Simulation summary

Compound; Symmetry; Case; Method; Result; measured
Br1 Cl1 V1; Cm; neutral Cl antisite on the Br site, supercell of 36 atoms; r2SCAN+D3(BJ); "calculated largest energy gap near the Fermi level 2.262 eV; calculated energy separation between the highest filled and lowest empty states 2.262 eV"; -
chalcopyrite CuInSe₂; I4̄2d; Ti-for-In substitution, 25% Ti-doped; RPBE; "calculated largest energy gap near the Fermi level 0.360 eV; calculated energy separation between the highest filled and lowest empty states 0.000 eV"; undoped CuInSe2 (I-42d): band gap = 1.04 eV (298 K)
Cd3 S3 Se1 Zn1; Ima2; -; HSE; "calculated largest energy gap near the Fermi level 2.042 eV; calculated energy separation between the highest filled and lowest empty states 2.042 eV"; -
zinc-blende CdTe; -; Se-for-Te substitution, on 1 of 16 sublattice sites; GGA-PBEsol; "calculated largest energy gap near the Fermi level 0.609 eV; calculated energy separation between the highest filled and lowest empty states 0.609 eV"; undoped CdTe (zinc blende, F-43m): band gap = 1.5 eV
SnGeSiN4; Imma; Ga substituting for Ge, 1 in 4; PBE0; "calculated largest energy gap near the Fermi level 2.493 eV; calculated energy separation between the highest filled and lowest empty states 0.000 eV; M_tot per cell 1 Bohr magnetons; largest local spin magnetic moment μ_spin 0.116 Bohr magnetons"; -
Ag1 Co1 O2; R3̄m; neutral vacancy on the Ag sublattice, supercell of 28 atoms; r²SCAN; "calculated largest energy gap near the Fermi level 0.962 eV; calculated energy separation between the highest filled and lowest empty states 0.000 eV"; -
Ge5Si3; P3m1; neutral Ge-on-Si antisite (site 1 of 3), 32-atom cell; HSE06@PBE; "calculated largest energy gap near the Fermi level 0.774 eV; calculated energy separation between the highest filled and lowest empty states 0.774 eV"; -
willemite-II Si₃N₄; I4̄3d; -; TPSS; "calculated largest energy gap near the Fermi level 4.092 eV; calculated energy separation between the highest filled and lowest empty states 4.092 eV"; Si3N4 (amorphous): band gap = 5.0 eV (approximate value)